Computed values

Mg5Sc3 [Cmmm], Mn substituting for Sc (14-fold site), 1 in 12 | r2SCAN | substitution energy: 0.56 eV